Simulation summary

Ti4MoIr3 (space group #139) / r2SCAN / Fermi-level density of states g(EF) in the presence of SOC 0.51 per eV per atom
Bi2O2Te (space group #139) / r²SCAN shifted to the HSE06 gap / static index of refraction (electronic only) 3.54 / ion-clamped dielectric constant 12.5 / n(589 nm) 4.42 / zero-frequency electronic birefringence Δn(0) 0.435 / refractive-index anisotropy at 589 nm 0.824 / direct optical absorption onset E_onset at 1 μm⁻¹ 1.68 eV
Sr2Pt3GaGe4 (space group #115) / r2SCAN / nearest-neighbour Pt–Ge distance 2.51 Å / nearest-neighbour Ga–Ge distance 2.61 Å / nearest-neighbour Sr–Ge distance 3.32 Å
CeCr4Al8 (space group #139) / r2SCAN / enthalpy of formation -0.3 eV/atom